{"compound": "ScV3B8", "space_group": "P6/mmm", "system": "neutral vacant Sc site (Va_Sc), supercell size: 48 atoms", "method": "optB86b-vdW", "electronic DOS in a window of about ±0.4 eV centered on the Fermi energy [states/eV per atom]": 0.319}